V2Pd3 [Cmcm], (100) surface, 13.5 Å film; r2SCAN; average nearest-neighbour interatomic distance 2.634 angstrom; distance between the top and bottom atomic planes of the slab 12.42 angstrom; closest atom–atom distance 2.616 angstrom
AuAsTe [C2/m], (100) surface, 17.7 Å film; r2SCAN; average nearest-neighbour interatomic distance 2.575 angstrom; distance between the top and bottom atomic planes of the slab 15.36 angstrom; closest atom–atom distance 2.503 angstrom
PbSnSSe [Pm], sheet, 1 layer; r²SCAN+rVV10; average nearest-neighbour interatomic distance 2.696 angstrom; thickness between the outermost atoms 8.741 angstrom; cell parameter a 4.174 angstrom; b 4.384 angstrom
orthorhombic intermetallic HfGa2(100) surface [Cmmm, No. 65], 3.9 Å film; r2SCAN; average nearest-neighbour interatomic distance 2.793 angstrom; distance between the top and bottom atomic planes of the slab 2.549 angstrom; closest atom–atom distance 2.714 angstrom
rhombohedral calcium nitride(10-10) surface [R-3c, No. 167], 5.3 Å film; r2SCAN; average nearest-neighbour interatomic distance 2.220 angstrom; distance between the top and bottom atomic planes of the slab 4.037 angstrom; closest atom–atom distance 2.118 angstrom
tetragonal intermetallic Mn3Co(100) surface [I4/mmm, No. 139], 5.2 Å film; PBEsol (remark: doubtful); average nearest-neighbour interatomic distance 2.373 angstrom; distance between the top and bottom atomic planes of the slab 4.318 angstrom; closest atom–atom distance 2.290 angstrom
Cs2TiClBr5 [I4mm], (100) surface, 11.2 Å film; HSE06; average nearest-neighbour interatomic distance 2.739 angstrom; distance between the top and bottom atomic planes of the slab 11.19 angstrom; closest atom–atom distance 2.320 angstrom
monoclinic Ga2SSeTe(010) surface [Cm, No. 8], 7.8 Å film; HSE06; average nearest-neighbour interatomic distance 2.334 angstrom; distance between the top and bottom atomic planes of the slab 7.430 angstrom; closest atom–atom distance 2.190 angstrom
ScTi2Ga4 [I4/mmm], (101) surface, 4.2 Å film; r2SCAN; average nearest-neighbour interatomic distance 2.634 angstrom; distance between the top and bottom atomic planes of the slab 2.300 angstrom; closest atom–atom distance 2.553 angstrom
intermetallic La2Rh, (11-20)-cut slab, about 8 Å thick, with Y for the outermost La; PBEsol; average nearest-neighbour interatomic distance 2.672 angstrom; thickness between the outermost atoms 6.028 angstrom; substituent–host nearest-neighbor distance in the film 2.653 angstrom
trigonal platinum palladium telluride Pt2PdTe6(11-20) surface [P-31m, No. 162], 10.5 Å film; r2SCAN; average nearest-neighbour interatomic distance 2.659 angstrom; distance between the top and bottom atomic planes of the slab 9.092 angstrom; closest atom–atom distance 2.651 angstrom
Sc3MnNi2 [P4/mmm], (110) surface, 8.8 Å film; r2SCAN; average nearest-neighbour interatomic distance 2.613 angstrom; distance between the top and bottom atomic planes of the slab 6.821 angstrom; closest atom–atom distance 2.526 angstrom
AgCu3, (110) film, about 8 Å thick ({100} on the underlying cubic axes), with Rh for the outermost Ag; PBEsol; average nearest-neighbour interatomic distance 2.485 angstrom; thickness between the outermost atoms 5.636 angstrom; substituent–host nearest-neighbor distance in the film 2.623 angstrom
Sr4Cu2Al3 [C2/m], (110) surface, 11.7 Å film; r2SCAN; average nearest-neighbour interatomic distance 2.751 angstrom; distance between the top and bottom atomic planes of the slab 10.93 angstrom; closest atom–atom distance 2.316 angstrom
HfTiB4 [I-4m2], (100) surface, 9.5 Å film; r2SCAN; average nearest-neighbour interatomic distance 1.961 angstrom; distance between the top and bottom atomic planes of the slab 8.204 angstrom; closest atom–atom distance 1.702 angstrom
Y4ZnGa3 [Imm2], (100) surface, 9.9 Å film; r2SCAN; average nearest-neighbour interatomic distance 2.809 angstrom; distance between the top and bottom atomic planes of the slab 8.126 angstrom; closest atom–atom distance 2.540 angstrom